First-principles data

- Hf2Ti5N7 (hafnium titanium nitride) in R-3m, #166, point defect Pb_Ti (site 3 of 3), 20% Pb: HISS electronic DOS in a window of about ±0.4 eV centered on the Fermi energy 0.180 states/eV per atom
- Ga3Al2SbN3As3 in P31m, #157, (10-10)-oriented surface, 15.4 Å film: r2SCAN ionization potential (IP) 4.52 eV
- V-Co-Pd compound V2CoPd in P4/mmm, #123, (110)-oriented surface, 7.4 Å film: r2SCAN surface energy 2.45 J m-2
- GaAl2B2P5 in Imm2, #44: r2SCAN formation enthalpy -0.42 eV/atom
- dicobalt nitride (Co2N), (100) slab, about 8 Å thick: PBEsol electronic DOS in a window of about ±0.2 eV centered on the Fermi energy 1.081 states/eV per atom
- Sc-Ag-Zn compound Sc5Ag4Zn in P4/mmm, #123, (101)-oriented surface, 6.6 Å film: SOGGA computed energy gap 0.00 eV
- wurtsalt ZnZrN2: HSE06 unit-cell parameter a 3.271 Å, length of lattice vector c 5.285 Å
- MgRuO4 (magnesium ruthenium oxide) in I41/a, #88: LAK electronic DOS in a window of about ±0.4 eV centered on the Fermi energy 0.212 states/eV per atom, spin polarization P close to the Fermi level 69.94 %, largest on-site spin moment 1.106 μ_B
- Mg2Ga2S2Se3, point defect Cl_S in a sheet, 25% Cl: PBEsol (remark: doubtful: the k-mesh, or the interpolation on it, may be too coarse) computed width of the largest electronic gap close to EF 0.922 eV
- FrLi2AgS2 (francium lithium silver sulfide) in C2/m, #12: PBEsol average electron effective mass 0.44 m_e
- AgCuF3 (silver copper fluoride) in Pnma, #62, (001)-oriented surface, 11.0 Å film: SevenNet-0 (machine-learned potential) surface energy 0.22 J m-2
- HfSeTe in P-3m1, #164, free-standing 2D crystal, 3 layers: r²SCAN+rVV10 electron affinity (EA) 4.83 eV
- WO3 in P-421m: AM05 computed width of the largest electronic gap close to EF 1.229 eV, computed E_gap (HOMO-LUMO) 1.229 eV; vs experiment: WO3 (phase not stated): band gap = 2.8 eV (orthorhombic)
- Zr-Ru-Zn compound Zr2RuZn in P4/mmm, #123, point defect Os_Ru, 1 in 8: PET-OMat-S (machine-learned potential) substitution energy E_sub 0.06 eV
- GdRu2B2 (gadolinium ruthenium boride) in Fddd, #70, (010)-oriented surface, 6.7 Å film: r2SCAN surface energy 2.14 J m-2
- ordered Sn0.25Si0.25Ge0.5 in Cm, #8, neutral point defect Ge_Si (site 2 of 4), 32-atom cell, from the pure elements: PET-MAD-S 1.6 (machine-learned potential) E_form -0.07 eV
- SrZrPt2 in P4/mmm, (110) surface, 4.8 Å film: r2SCAN mean nearest-neighbour distance 2.760 Å, film thickness (nucleus to nucleus) 2.893 Å, separation of the closest pair of atoms 2.586 Å
- Ti3GaC in P4/mbm, (100) surface, 8.7 Å film: HISS electronic DOS in a window of about ±0.2 eV centered on the Fermi energy 0.429 states/eV per atom
- Cd3Zn3Se5Te in P3m1, #156, point defect I_Se (site 2 of 5), 1 in 15: HSE06 computed width of the largest electronic gap close to EF 1.348 eV, computed E_gap (HOMO-LUMO) 0.000 eV
- BiInF6 in R-3, neutral Bi-on-In antisite, 32-atom cell: r2SCAN average outward movement of the atoms coordinating the defect site 0.147 Å, maximum host-atom displacement 0.241 Å
- MnGa2Se4 in I-4, Cr substituting for Mn, 1 in 5: PET-OMat-S (machine-learned potential) substitution energy E_sub 0.75 eV
- Co-Cu-Al compound Co3CuAl2 in P3m1, #156, (11-20)-oriented surface, 7.8 Å film: EAM (force field) surface energy 1.66 J m-2
- Cs4Co2Se3SF2 in Cm, #8: PBEsol (remark: doubtful) harmonic mean of the directional hole effective masses 2.226 m_e
- Ca2PbBr6 (calcium lead bromide), point defect Se_Br (next to 1 Ca and 2 Pb) in a sheet, 1 in 18: r²SCAN+rVV10 total spin moment per cell 1 μ_B, largest on-site spin moment 0.520 μ_B
- wurtzite cadmium(II) oxide, (11-20)-oriented surface, 14.5 Å film: SevenNet-l3i5 (machine-learned potential) surface energy 0.72 J m-2; vs experiment: CdO (Fm-3m): mean surface energy = 0.5 J/m² (rough surface enthalpy from heat of dissolution of powder, heat of solution calorimetry)
- CdGa2SiAs4 in I-42m, #121: PBEsol elastic Debye temperature θD 313.0 K
- Zn4S2SeTe in P3m1, #156, neutral point defect Se_S (site 2 of 4), 48-atom cell, from the pure elements: HSE06 (remark: doubtful: it includes the strain energy of another functional's geometry) E_form 0.10 eV
- Nb3Mo9S6As2Se16 in P321, #150, middle pair: GFN1-xTB (tight binding) electronic DOS in a window of about ±0.4 eV centered on the Fermi energy 0.517 states/eV per atom
- Ta-Mn-Pt compound TaMnPt2 in I4/mmm, #139: PBEsol electronic DOS in a window of about ±0.4 eV centered on the Fermi energy 0.611 states/eV per atom, spin polarization P close to the Fermi level -19.13 %, largest on-site spin moment 2.838 μ_B
- fluorite-type AuIn2, point defect Ti_In, 6.25% Ti: r2SCAN unit-cell parameter a 6.531 Å, average distance from the dopant site to its 4 nearest neighbors 2.721 Å, atomic volume change ΔΩ/Ω0 -1.706 %
- Ag2CuAlSe4 in I-4, neutral Ag vacancy (site 1 of 2), 32-atom cell: r²SCAN+D3(BJ)-ATM electronic DOS in a window of about ±0.4 eV centered on the Fermi energy 0.689 states/eV per atom
- Zr-Pd-Ag compound ZrPdAg in P63/mmc, #194, (11-20)-oriented surface, 9.4 Å film: r²SCAN+SOC electronic DOS in a window of about ±0.2 eV centered on the Fermi energy 0.859 states/eV per atom